Calculated properties

TASK on r2SCAN+rVV10 geometries predicts that HfS2 (P-3m1) with 2.08% Cl substitution for S (6.2×10²⁰ cm⁻³) (bulk layered crystal, periodic array of neutral dopants, at the undoped r2SCAN+rVV10 lattice, no spin-orbit coupling) (remark: the same calculation in HSE06 missed its lab check) has a Drude effective mass in the c direction of the dopant-free host with the same number of electrons in rigid bands of 3.63 m₀ and a m*_opt ⊥ c (undoped host, rigid bands, same n) of 0.504 m₀.